We ran r²SCAN on B19 TiPd in Pmma and found that its electronic density of states near the Fermi level (within about 0.4 eV) is 1.077 states/eV per atom.
When tungsten sulfide selenide in Cm, no. 8 is calculated with rev-vdW-DF2, the Hill shear modulus is 37.21 GPa, the VRH Young's modulus is 90.54 GPa, the formation energy referenced to the R3m phases of WS₂ and WSe₂ is 0.849 meV per atom and the VRH Poisson's ratio is 0.217.
We ran HSEsol on HgCd₄Se₂Te₃(010) in R3m, no. 160 (4.5 Å thick film) and found that its computed energy gap is 2.52 eV.
We ran HSE12 on SnNa₄Se₄(001) in P4̄2₁c, no. 114 (14.5 Å thick film) and found that its ionisation energy is 6.49 eV.
We ran HSE06 on AlCu₂(101̄0) in P3̄m1, no. 164 (10.7 Å thick film) (remark: doubtful: it includes the strain energy of another functional's geometry) and found that its surface energy per unit area is 1.69 J/m2.
When GaCu₄Te₅(112̄0) in R3m, no. 160 (4.2 Å thick film) is calculated with HSE06 (remark: doubtful: it includes the strain energy of another functional's geometry), the surface energy per unit area is 0.19 J/m2.
When 6R-tantalum disulphide is calculated with BEEF-vdW, the electronic density of states near the Fermi level (within about 0.4 eV) is 0.533 states/eV per atom.
We ran PBEsol on CuI₂Cl in P2₁/m, no. 11 and found that its bulk modulus K is 19 GPa.
When a C substitutional on N (C_N) (site 2 of 2) in CaBaN₄ in C2, no. 5 (1/16 substitution) is calculated with PBEsol, the electronic density of states near the Fermi level (within about 0.4 eV) is 0.434 states/eV per atom.
We ran MACE-MPA-0 (machine-learned potential) on a Ca substitutional on Fe (Ca_Fe) in L12 FeNi₃ (1/8 substitution) and found that its substitution energy E_sub is 1.60 eV.
When a Ga substitutional on Ge (Ga_Ge) (next to 1 S) in Ge₂STe in Pmc2₁, no. 26 (1/16 substitution) is calculated with r²SCAN+rVV10, the lattice parameter a is 3.869 Å, the cell length b is 4.540 Å, the unit-cell edge length c is 11.22 Å, the mean shortest interatomic distance from the doping site is 2.362 Å and the change in cell volume per atom is -0.756 %.
When CoZr₆As₂ in P31m, no. 157 is calculated with PBEsol+DMFT, the largest local d moment surviving at long times in the paramagnet is 0.112 μ_B and the largest unscreened (instantaneous) d-shell local moment is 1.456 μ_B.